Crystal; Space group; Functional; Electron effective mass mn* (density of states) [m_e]; Effective DOS Nc (T = 300 K) [per cm³]; Energy separation between the two lowest conduction bands [eV]; Hole effective mass [m_e]; Hole density-of-states effective mass [m_e]; Effective density of states in the valence band at room temperature [per cm³]
Ba2ZrSe2S2; #139; r²SCAN+rVV10; 0.96; 2.3e+19; 0.82; 0.88; 2.5; 9.9e+19